DFT results

transition-state theory on optB88-vdW//r2SCAN+rVV10 run on Cu (111), bare, reaction RuO4 → RuO3* + O* at a full inhibitor layer of iodoethane (bound by EtI → C2H5* + I*; 2.7 per nm²), less one molecule per cell,, at a gas pressure of 10 Pa, in a 1.48 nm² simulation cell (remark: not checked against measurements; with estimated vibrations) finished: activation energy of the reaction from the adsorbed state, from the local Arrhenius slope at 250 °C = 0.79 eV, log10[k(250 °C)/s⁻¹] for the adsorbed precursor state reacting = 5.6, base-10 logarithm of the reverse rate coefficient in s⁻¹ at 250 °C = 10.2, lg(rf / s⁻¹) per site, reverse reaction excluded, T = 250 °C = 4.2
optB88-vdW//rev-vdW-DF2 run on CH3NCHC(CH2)OH on Ni-terminated δ-Ni2Si(100), indexed with b < a < c (remark: the same calculation in rev-vdW-DF2 missed its lab check) finished: energy of adsorption (negative = exothermic) = -2.03 eV, formation energy (gas-phase reference states: CH4, H2O, NH3, H2) = 3.71 eV
r2SCAN+rVV10 run on amorphous Al2O3 with 7.2 OH per nm², CF3C2H4SH adsorbed, 1.11 nm² cell (remark: one patch of a glass that a learned potential made; the slab has a lower form) finished: shortest distance from the molecule's S to the surface's Al = 2.58 Å, shortest distance from the molecule's F to the surface's H = 2.10 Å, net Bader charge of the adsorbed molecule = 0.01 e
rev-vdW-DF2 on r2SCAN+rVV10 geometries run on one H2O molecule on free-standing monolayer h-BN with a divacancy (remark: r2SCAN+rVV10 missed its lab check on the few such cases measured; bonds of the sheet break open; one such state, which may not be the lowest) finished: energy relative to the free gas (dissociated and chemisorbed) = -8.77 eV
HSE06 on r2SCAN+rVV10 geometries run on a free-standing (100) film of 3 cation layers cut from tetragonal (P42/nmc) HfO2, indexed on a 3.6 × 3.6 × 5.2 Å cell, bare (remark: not checked against measurements) finished: relative energy of the parent bulk polymorph, referenced to bulk monoclinic P21/c = 154.7 meV per cation
rev-vdW-DF2//r2SCAN+rVV10 run on methyl-functionalized amorphous SiO2 (model of SiOCH) with 2.8 Si-CH3/nm² and 1.4 OH/nm², reaction C3H9Si* + H2 → C3H10Si + H* at a full inhibitor layer of (dimethylamino)trimethylsilane (bound by SiMe3(NMe2) + H* → SiC3H9* + C2H7N; 0.7 per nm²), simulation cell cross-section 1.45 nm² (remark: r2SCAN+rVV10 missed its lab check on layers' densities and losses; one patch of a glass that a learned potential made; the slab may have a lower form) finished: activation energy from the adsorbed state = 2.52 eV, apparent activation energy relative to the separated reactants = 2.48 eV, E(adsorbed products) − E(separated reactants) = 0.87 eV, E(separated products) − E(separated reactants) = 1.31 eV, E_des of the gaseous product = 0.44 eV
r2SCAN+rVV10 run on free-standing rock-salt (Fm-3m) AlN(100) slab with 12 cation layers, no adsorbates (remark: not checked against measurements; the k-mesh can miss a band edge) finished: mean IE of the two faces = 4.89 eV, electron affinity averaged over both surfaces = 1.11 eV, calculated Eg (counting any surface states) = 3.77 eV
optB88-vdW//rev-vdW-DF2 run on elementary step H2O* + I* → HI* + OH* on Al/Ir-terminated IrAl(110) (remark: the same calculation in rev-vdW-DF2 missed its lab check; the saddle is mainly another motion than the bond's breaking) finished: activation energy relative to the separately adsorbed reactants = 1.25 eV
PBEsol ΔSCF on r2SCAN+rVV10 geometries run on pristine am-InGaZnO4 surface, surface Zn atom (bonded to 3 O, and to O of the adsorbate; 1.5 Å below the adsorbate-free surface's top heavy atom) beside intact adsorbed CO2, surface coverage 0.86 nm⁻² (remark: its lab check passed, but had no case like this; one small patch, and a learned potential made the glass; a bond of the surface opens) finished: zinc 2p3/2 core-electron binding energy shift (ΔCEBE) from the same level in the substrate = 0.34 eV
rev-vdW-DF2 run on reaction Rh(CH2CHCHCH2)(Cp)* + H* → Rh(CH2CHCHCH2)* + CpH* on Rh(211) (remark: this method puts whole depositions too far uphill) finished: reaction energy E_rxn, non-interacting separate adsorbates = -0.89 eV
r2SCAN+rVV10 run on α-AlF3(01-12) plus one AlF3 unit, ligand transfer F* + SiHCl(CH3)2 → H* + SiFCl(CH3)2, which hands H to the added Al atom (originally bonded to 5 F), 1.92 nm^2 surface supercell finished: d_H-Al (new bond, product) = 1.55 Å
r2SCAN+rVV10 run on a free-standing (111) film of 8 cation layers cut from polar orthorhombic (Pca21) ZrO2, polar axis c, bare (remark: the same calculation in HSE06 missed its lab check; the k-mesh can miss a band edge) finished: bulk-referenced IP on the positive side of the polarization = 6.14 eV, bulk-based ionization potential (IP) of the negative polar face = 8.70 eV
harmonic transition-state theory on r2SCAN+rVV10//rev-vdW-DF2 run on dissociation of adsorbed MoCl5 into adsorbed MoCl4 and Cl on O-precovered Mo(110) (10.7 O atoms per nm²), cell cross-section 1.12 nm^2 (remark: the same calculation in rev-vdW-DF2 missed its lab check on clean surfaces' barriers; the layer rearranges into a higher form than its reference, and a lower one may exist; it may split as it lands; the layer has a lower arrangement that the search missed; further bonds break past the saddle) finished: log10 kf(200 °C) in s⁻¹ = 6.1, log10 kf(300 °C) in s⁻¹ = 7.3, log10 kf(400 °C) in s⁻¹ = 8.1
optB88-vdW//rev-vdW-DF2 run on CH2CO adsorbed on Ir(111) already carrying 7.8 CO adsorbates per square nanometre, cell cross-section 1.03 nm^2 (remark: the same calculation in rev-vdW-DF2 missed its lab check on clean surfaces; the layer rearranges into a higher form than its reference, and a lower one may exist) finished: energy of adsorption (negative = exothermic) = -1.10 eV, change in adsorbate binding energy from the clean surface (positive = weakened, negative = strengthened) = 0.65 eV
scalar-relativistic MP2 run on an isolated pair of neutral O and Cu atoms, lowest electronic state found, relative to the separate atoms (remark: not checked against measurements; less sure, as one determinant describes the pair poorly) finished: pair potential V(r) at r = 1.5 Å = -1.330 eV
r2SCAN+rVV10//rev-vdW-DF2 run on reaction Ru(PF3)5(g) + 5 (CH3)3CNH2(g) → Ru(s) + 5 CH3CCH(g) + 5 HCN(g) + 5 PH3(g) + 15 HF(g) (remark: this method missed its lab check, putting depositions too far uphill) finished: reaction energy (electronic) = 40.32 eV, reaction free energy ΔG(T = 200 °C, pi = 1 bar for each gas) = 19.46 eV, reaction free energy ΔG(T = 300 °C, pi = 1 bar for each gas) = 15.73 eV, reaction free energy ΔG(T = 400 °C, pi = 1 bar for each gas) = 12.00 eV
r2SCAN run on the W vacancy on bcc W(111), ideal cut (remark: this method missed its lab check on pure metals' adatoms; this ideal face wouldn't be stable in equilibrium) finished: hopping barrier = 2.13 eV, activation energy of diffusion, formation plus migration = 2.89 eV
rev-vdW-DF2 run on surface step CH3CH(CH)NC(CH3)NCH(CH2)CH3* + O* → CH3CH(CH)NC(CH3)NCH(CH)CH3* + OH* on the (0001) face of cobalt (remark: the barrier may be far too high, as the path may not begin at the reactant's lowest pose) finished: stretched C-H bond length in the TS geometry (bond breaking) = 1.53 Å, transition-state H–O distance for the bond being formed = 1.27 Å, ν_imag of the transition state (magnitude, slab frozen) = 1630 cm-1, transition-state net Bader charge of the adsorbate = -2.09 e, change in forward activation energy on including zero-point energy = -0.16 eV
r2SCAN+rVV10 run on clean InP(001)-2×4 with mixed dimers, reaction GaCl3(g) → GaCl2* + Cl* (dissociative adsorption; GaCl2 goes to the P atom and Cl to the In atom) at the two atoms of one dimer (bare In and bare P), 2.77 nm² cell (remark: the saddle may be that of another motion) finished: ZPE contribution to the surface reaction barrier Ea, referenced to the adsorbed reactant = -0.01 eV, ZPE correction to the transition state energy, referenced to the separated reactants = 0.01 eV
HSE06 run on O-vacancy defect in a-In-Ga-Zn-O of metal composition In:Ga:Zn = 2:3:1 (atomic), sample #7, 174 atoms (remark: a learned potential made the glass; not checked against measurements; the RPA puts such levels lower in energy) finished: trap depth below EC of the (+2/0) level, with the energetically preferred site taken for each charge = -0.27 eV
optB88-vdW//rev-vdW-DF2 run on Al/Rh-terminated RhAl(110) with adsorbed CH2CH (remark: the same calculation in rev-vdW-DF2 missed its lab check) finished: formation energy referenced to gas-phase CH4 and H2 = 2.09 eV
PBE0-D3(BJ)/SMD//B3LYP-D4 run on Si-N cleavage reaction in the SiN_x wet etch by aqueous HF (model cluster Si(NH2)3-NH2), with 3 extra explicit water molecules and 1 M etchant, via an associative route (remark: this method missed its lab check; the change with temperature is unreliable; ωB97M-V's Si-N barriers are far below those from measured etch rates) finished: log10 of the Eyring rate constant per bond (s⁻¹) at 80 °C and 1 M etchant = 10.0
ωB97M-V//ωB97X-D3(BJ) run on gaseous Cr(CO)3, name: tricarbonylchromium (remark: a ground state's spin is unsure) finished: ground-state spin multiplicity (2S + 1) = 5
transition-state theory on HSE06-D3(BJ)//r2SCAN+rVV10 run on Si(100)-2×1:H, with a single H on every dimer atom, reaction GeH4 → GeH3* + H* (opening one of the surface's Si-Si bonds), at a gas pressure of 10 Pa, in a 1.18 nm² simulation cell (remark: r2SCAN+rVV10 missed its lab check on sticking probabilities) finished: log10(net TOF / s⁻¹) at 150 °C, without competing reactions = -21.6, log10(net TOF / s⁻¹) at 250 °C, without competing reactions = -17.0, log10(net TOF / s⁻¹) at 350 °C, without competing reactions = -13.8, log10(net TOF / s⁻¹) at 450 °C, without competing reactions = -11.5